Calculated properties

ilmenite-type ZnSnO3 (space group R-3, no. 148) was studied in PBE+D3(BJ), where its energy per atom referenced to the R32 structure equals -4.74 meV per atom.